Task: estimate the r2SCAN meta-GGA result for diffusion of the Si self-interstitial along the coincidence interface of Si-terminated NiSi2(111) with N-terminated TiN(111) (matched at 7:12 surface cells, rotated by 10.9°, TiN strained by -2.8% and -2.8%) (remark: this method missed its lab check; an idealized interface; the defect's lowest form includes an antisite, and might come apart).
Answer: migration barrier in the easiest direction minus the bulk's 0.38 eV and migration barrier in the easiest direction minus the bulk's, plus the segregation energy -3.72 eV

Task: estimate the r2SCAN meta-GGA result for diffusion of the B interstitial or interstitialcy along the Σ3 (112)[1-10] symmetric tilt grain boundary in diamond-cubic Si (in the 0 charge state) (remark: not checked against measurements; a filled level lies in the conduction band, so the defect's own charge may not be the cell's).
Answer: migration barrier in the easiest direction minus the bulk's 0.82 eV and migration barrier in the easiest direction minus the bulk's, plus the segregation energy -0.46 eV

Task: estimate the DFT (PBEsol) result for diffusion of the pair of substitutional P and a vacancy on Ti sites along the (113) twin boundary in C54 TiSi2 (taking a as the shortest and c as the longest cell axis) (remark: not checked against measurements; a path might leave an antisite behind; may depend on the cell's width; the defect's lowest form includes an antisite, and might come apart; a lower path may exist).
Answer: migration barrier in the easiest direction minus the bulk's 1.56 eV and migration barrier in the easiest direction minus the bulk's, plus the segregation energy -2.78 eV